Calculated properties

monoclinic In₃AsSb₂ (Cm), +1.6% uniaxial strain along [010], other dimensions held | hybrid DFT (HSE06) | electronic density of states near the Fermi level (within about 0.2 eV): 0.335 states/eV per atom
Lu2CuN3 (Immm), on the lattice of La2CuN3 | BEEF-vdW | electronic density of states near the Fermi level (within about 0.2 eV): 0.540 states/eV per atom
tetragonal Cu₅WSi₄ (P4/mmm) | hybrid DFT (HSE06) (remark: doubtful) | electronic density of states near the Fermi level (within about 0.2 eV): 0.324 states/eV per atom
monoclinic TiTa₃C₄ (C2/m) | DFT (r2SCAN) | electronic density of states near the Fermi level (within about 0.2 eV): 0.296 states/eV per atom
cubic IrSi (iridium monosilicide) (Pm3̄m), on the lattice of CoSi | DFT (r2SCAN) | electronic density of states near the Fermi level (within about 0.2 eV): 0.880 states/eV per atom | avg. Fermi velocity vF: 4.167 10⁵ m/s | C12: 905.6 GPa | C44: 282.3 GPa
orthorhombic Sc₆FeAg₂ (Amm2), +1.6% biaxial strain in the (010) plane, other dimensions held | DFT-PBEsol | electronic density of states near the Fermi level (within about 0.2 eV): 1.639 states/eV per atom | E_strained − E_unstrained: 4.956 meV per atom | ⟨σ∥⟩ (tension positive): 2.370 GPa
tetragonal MnRh₂In (P4/mmm), +2% biaxial strain in the (001) plane | AM05 | electronic density of states near the Fermi level (within about 0.2 eV): 0.721 states/eV per atom | avg. Fermi velocity vF: 2.449 10⁵ m/s | spin polarization around the Fermi energy: 62.65 % | largest atomic spin magnetic moment: 3.686 Bohr magnetons
tetragonal Pb₃HgTe₄ (P4/mmm) | DFT (LDA) (remark: doubtful: the average over energy may be far from the value at the Fermi level itself, and can even change the other way) | electronic density of states near the Fermi level (within about 0.2 eV): 0.348 states/eV per atom
CoSn2 (I4/mcm), +3% uniaxial strain along [100] | revTPSS | electronic density of states near the Fermi level (within about 0.2 eV): 0.482 states/eV per atom
Pb4SiGe3 (Pmm2), on the lattice of Sn4SiGe3 | optB86b-vdW | electronic density of states near the Fermi level (within about 0.2 eV): 0.241 states/eV per atom
Ta2Re4Mo (C2/m) | hybrid DFT (HSE06) | electronic density of states near the Fermi level (within about 0.2 eV): 0.550 states/eV per atom
rhombohedral TiNb₅C₃ (R3) | vdW-DF2 | electronic density of states near the Fermi level (within about 0.2 eV): 0.628 states/eV per atom